Calculated properties

## bare Si(001)-(2×1) surface, biaxial strain −1.5%, neutral Al atom on Si's site, periodic surface cell, 2.29 nm²
rev-vdW-DF2//r2SCAN+rVV10 results
remark: r2SCAN+rVV10 missed its lab check; may include the trapping of the dopant's carrier
segregation energy from the ninth to the top atomic layer, negative if favourable: -1.00 eV
ΔE_seg (L9 → L3, trough site between dimer rows), <0 favourable: -0.29 eV
fourth-layer segregation energy between the dimer rows, referenced to the ninth layer, negative if favourable: -0.19 eV
segregation energy from layer 9 to layer 6, negative if favorable: -0.03 eV

## hydrogen-terminated Si(001)-2×1 surface, in-plane strain +1.5% (positive = tensile), neutral S atom on Si's site, periodic surface cell, 2.44 nm²
r2SCAN+rVV10 results
remark: this method missed its lab check; includes a rearrangement of the surface; may include the trapping of the dopant's carrier
segregation energy from the ninth to the top atomic layer, negative if favourable: -0.45 eV
E(layer 2) − E(layer 9): -0.33 eV
ΔE_seg (L9 → L3, trough site between dimer rows), <0 favourable: 0.17 eV
segregation energy from layer 9 to layer 3 (beneath a dimer row), negative if favorable: -0.29 eV

## clean Si(001)-2×1, strained by +3.0% in its plane, neutral C atom on Si's site, slab area 2.51 nm² per cell
RPBE//r2SCAN+rVV10 results
remark: r2SCAN+rVV10 missed its lab check; a bare dimer is flat rather than buckled in some state; on this stretched face a flat dimer may be lower
segregation energy from the ninth atomic layer to the top atomic layer (negative if favourable): -1.11 eV
ΔE_seg, 9th-to-2nd-layer, negative = favorable: -0.58 eV
segregation energy L9 → L3 (between dimer rows), negative if segregation is favoured: 0.40 eV
E_seg from layer 9 to layer 3 under a dimer row, negative if favourable: -0.58 eV
segregation energy, ninth to fourth atomic layer between the dimer rows, negative values favorable: 0.35 eV
ΔE_seg, 9th-to-4th-layer under-row site, negative = favorable: -0.81 eV

## H-covered Ge(001)-2×1, neutral Pb atom on Ge's site, 1.28 nm² cell
RPBE//r2SCAN+rVV10 results
remark: r2SCAN+rVV10 missed its lab check
segregation energy from the ninth to the top atomic layer, negative if favourable: -0.08 eV
E(layer 2) − E(layer 9): -0.16 eV
ΔE_seg (L9 → L3, trough site between dimer rows), <0 favourable: -0.24 eV
segregation energy from layer 9 to layer 3 (beneath a dimer row), negative if favorable: 0.08 eV
fourth-layer segregation energy between the dimer rows, referenced to the ninth layer, negative if favourable: -0.16 eV
E(layer 4, under a dimer row) − E(layer 9): 0.15 eV

## hydrogen-terminated Si(001)-2×1 surface, in-plane strain −1.5% (positive = tensile), neutral N atom on Si's site, periodic surface cell, 2.29 nm²
RPBE//r2SCAN+rVV10 results
remark: r2SCAN+rVV10 missed its lab check; includes a rearrangement of the surface
segregation energy from the ninth to the top atomic layer, negative if favourable: -0.77 eV
ΔE_seg (L9 → L3, trough site between dimer rows), <0 favourable: 0.24 eV
segregation energy from layer 9 to layer 3 (beneath a dimer row), negative if favorable: -0.50 eV
fourth-layer segregation energy between the dimer rows, referenced to the ninth layer, negative if favourable: 0.14 eV
E(layer 4, under a dimer row) − E(layer 9): -0.30 eV
segregation energy from layer 9 to layer 6, negative if favorable: 0.02 eV